DFT results

compound; system; theory; remark; added thermal resistivity at 300 K [m K/kW]
β-silicon nitride; vanadium at the silicon position, charge -1, 2 unpaired electrons, no free-carrier scattering, 1e20 defects/cm³, averaged over directions; PBEsol (partly with r2SCAN force constants) + T-matrix and Boltzmann transport; "the same calculation in r2SCAN missed its lab check on dopants that give free carriers; the defect's scattering is probably a little low; leaves out scattering by the defect's spin or reorientation; this method makes the pure crystal's conductivity far too high"; 8.6